Computed values

AuCuFe2O4 (P-6m2, No. 187), (0001) plane strained biaxially by -2.4%
functional: r2SCAN meta-GGA
net moment: 1.24 μB per atom

FeGeOS (P4/nmm, No. 129)
functional: r2SCAN+rVV10
net moment: 0.98 μB per atom

EuCu2Si2 (I4/mmm, No. 139), P = 16 GPa
functional: DFT (PBEsol)
net moment: 1.32 μB per atom

Fe3Cu4 (R3, No. 146), (10-10) plane strained biaxially by +3%
functional: r2SCAN meta-GGA
net moment: 1.23 μB per atom

GdAgS2 (R-3m, No. 166)
functional: DFT (PBEsol)
net moment: 1.75 μB per atom

Pt3Ni5 (I-4m2)
functional: BEEF-vdW
net moment: 0.61 μB per atom

Ca2RuPtO6 (C2/m, No. 12)
functional: DFT (PBEsol)
net moment: 0.16 μB per atom

Ba2MnZn2As2O2 (I4/mmm, No. 139), antiferromagnetic order between adjacent (110) planes
functional: N12
net moment: 0.00 μB per atom